Simulation summary

According to DFT (r2SCAN), Sn at the (20-21)[1-210] symmetric tilt grain boundary in hcp Ru (substituting for Ru, 4.18 solute atoms per nm²) has a min. Sn-Sn interatomic distance, d_min of 2.70 Å, a d_min(Sn-Ru) of 2.72 Å, a tin solute charge by Bader partitioning of 0.46 e and a dilation normal to the GB plane relative to the clean GB of 0.15 Å.